crystal, system, theory, remark, initial-state chemical shift of the In 1s binding energy from its mean in the defect-free film [eV], defect-induced initial-state shift in the In 1s binding energy of the same atom [eV]
amorphous In-Ga-Zn oxide (In:Ga:Zn = 4:1:1), "In atom (bonded to 5 O; 3.44 Å from the defect) at an O vacancy with one H 3.7 Å away (charge -1; as H on metal; the missing O was bonded to 4 In; the metals nearest to the vacant site are Ga at 1.7 Å, In at 1.7 Å, In at 1.8 Å, In at 3.2 Å and Zn at 3.6 Å)", r²SCAN, "not checked against measurements; a learned potential made the glass; it may ionize in a larger cell; metals trap two of the electrons, and in HSE06 such forms are almost never as stable as charge +1; without the cell's charged background, about 0.2 eV higher per unit of positive charge; with the core hole its sign may differ", 0.13, 0.14
In-Zn-O in the amorphous phase (In:Zn at. ratio 5:1), "In atom (bonded to 5 O; 3.81 Å from the defect) at an O vacancy with one H 2.3 Å away (charge -1; as H on metal; the missing O was bonded to 1 In and 2 Zn; the metals nearest to the vacant site are Zn at 1.5 Å, Zn at 1.6 Å, In at 1.8 Å, In at 3.0 Å and In at 3.7 Å)", r²SCAN, "not checked against measurements; a learned potential made the glass; it may ionize in a larger cell; metals trap two of the electrons, and in HSE06 such forms are almost never as stable as charge +1; without the cell's charged background, about 0.2 eV higher per unit of positive charge; with the core hole its sign may differ", 0.08, 0.06
a-In–Ga–Zn–O with cation ratio In:Ga:Zn = 3:2:1, "In atom (bonded to 6 O; 3.59 Å from the defect) at an O vacancy holding one H (charge +1; as H on metal; the missing O was bonded to 2 In and 1 Ga; nearest metals Ga at 1.8 Å, In at 2.2 Å, In at 2.3 Å, In at 3.6 Å and Ga at 3.7 Å)", r²SCAN, "not checked against measurements; a learned potential made the glass; without the cell's charged background, about 0.2 eV higher per unit of positive charge; with the core hole its sign may differ", 0.04, 0.13
amorphous In-Ga oxide (In:Ga = 3:1), "In atom (with a share of the trapped electrons; neighbours O at 2.03, 2.17 and 2.18 Å; nearest metal In at 3.10 Å; 1.5 Å from the defect) at an O vacancy (charge 0; the missing O was bonded to 4 In; nearest metals In at 1.5 Å, In at 2.2 Å, In at 2.2 Å, In at 2.5 Å and In at 3.7 Å)", r²SCAN, not checked against measurements; a learned potential made the glass; with the core hole its sign may differ, 0.64, 0.52
In-Zn-O in the amorphous phase (In:Zn at. ratio 2:1), "In atom (bonded to 5 O; to 6 O without the defect; 2.46 Å from the defect) at an O vacancy holding one H (charge -1; as H on metal; the missing O was bonded to 4 In; nearest metals In at 2.0 Å, In at 2.2 Å, In at 2.3 Å, In at 2.6 Å and Zn at 3.5 Å)", r²SCAN, "not checked against measurements; a learned potential made the glass; it may ionize in a larger cell; metals trap two of the electrons, and in HSE06 such forms are almost never as stable as charge +1; without the cell's charged background, about 0.2 eV higher per unit of positive charge; with the core hole its sign may differ", 0.10, 0.08
In-Ga-O in the amorphous phase (In:Ga at. ratio 2:1), "In atom (neighbours O at 2.06, 2.11, 2.17, 2.18, 2.36 and 2.39 Å; nearest metal Ga at 3.16 Å; 2.43 Å from the defect) at interstitial H (charge +1; as a hydroxyl; nearest metals In at 2.4 Å, In at 2.4 Å, In at 3.0 Å, Ga at 3.1 Å and Ga at 3.1 Å)", r²SCAN, "not checked against measurements; a learned potential made the glass; without the cell's charged background, about 0.2 eV higher per unit of positive charge; with the core hole its sign may differ", -0.19, -0.41
a-In–Ga–Zn–O with cation ratio In:Ga:Zn = 10:1:1, "In atom (bonded to 5 O; 3.34 Å from the defect) at an O vacancy with one H 3.1 Å away (charge -1; as H on metal; the missing O was bonded to 4 In; the metals nearest to the vacant site are In at 1.7 Å, In at 1.9 Å, In at 2.2 Å, In at 3.1 Å and In at 3.7 Å)", r²SCAN, "not checked against measurements; a learned potential made the glass; it may ionize in a larger cell; metals trap two of the electrons, and in HSE06 such forms are almost never as stable as charge +1; without the cell's charged background, about 0.2 eV higher per unit of positive charge; with the core hole its sign may differ", 0.48, -0.01
In-Ga-O in the amorphous phase (In:Ga at. ratio 1:1), "In atom (bonded to 6 O; to 7 O without the defect; 2.26 Å from the defect) at an O vacancy holding one H (charge +1; as H on metal; the missing O was bonded to 2 In and 2 Ga; nearest metals Ga at 1.6 Å, In at 2.2 Å, In at 2.3 Å, Ga at 2.6 Å and Ga at 3.6 Å)", r²SCAN, "not checked against measurements; a learned potential made the glass; without the cell's charged background, about 0.2 eV higher per unit of positive charge; with the core hole its sign may differ", 0.09, 0.30
amorphous In-Ga-Zn oxide (In:Ga:Zn = 2:1:3), "In atom (bonded to 6 O; 3.63 Å from the defect) at two interstitial H from a split H2 (charge 0; as one H on metal and a hydroxyl; the metals nearest to either H are Zn at 1.7 Å, Zn at 1.8 Å, Zn at 2.2 Å, In at 2.6 Å and In at 2.8 Å)", r²SCAN, not checked against measurements; a learned potential made the glass; with the core hole its sign may differ, -0.02, 0.13